{"formula": "(100) lithium ozonide surface", "sg": "Imm2, orthorhombic", "case": "film 8.2 angstroms in thickness", "xc": "HSE", "computed band gap [eV]": 0.00}
{"formula": "Ag2In", "case": "(101) film, about 8 Å thick ({610} on the underlying cubic axes), with Bi for the outermost In", "xc": "HISS", "computed band gap [eV]": 0.00}